DFT results

Calculations on ordered ScAs₀.₇₅P₀.₂₅ (space group Cmmm) with r2SCAN meta-GGA yield a stiffness matrix element C11 of 174 GPa, a stiffness matrix element C12 of 36.7 GPa, a stiffness matrix element C13 of 72.2 GPa, a stiffness matrix element C22 of 210 GPa, a stiffness matrix element C23 of 36.9 GPa and a stiffness matrix element C33 of 174 GPa.

With r²SCAN+rVV10, we obtain for C₁₆H₂₀MnN₆O₈ (space group P-1) a stiffness matrix element C44 of 16.4 GPa, a stiffness matrix element C55 of 12.5 GPa, a stiffness matrix element C66 of 14.3 GPa, a stiffness matrix element C14 of -1.2 GPa, a stiffness matrix element C15 of -1.0 GPa and a stiffness matrix element C16 of -1.4 GPa.